Computed values

## Sb5Te2 [I4/mmm, No. 139]
LDA results
E_f: 0.16 eV/atom